When Sn2Si3Ge5 [R3m] is calculated with PET-OMat-S (machine-learned potential), the ΔHf is 0.08 eV per atom.
We ran GGA-PBEsol on Li2NaF3 [Immm] and found that its mean atomic volume is 9.9 Å^3/atom.
When HfThBr8 [I-4m2] is calculated with CAM-B3LYP+SOC, the computed Eg^dir is 6.375 eV, the Voigt–Reuss–Hill shear modulus is 11.14 GPa, the E_VRH is 29.96 GPa, the elastic modulus C11 is 99.88 GPa, the elastic modulus C12 is 17.73 GPa and the elastic modulus C13 is 14.78 GPa.
We ran PBEsol on HSE06 bands + SOC on GeSi7 [Cm] and found that its directionally averaged electron mobility at 300 K is 1365 cm²/(V s) and its isotropically averaged hole mobility (T = 300 K) is 824.7 cm²/(V s).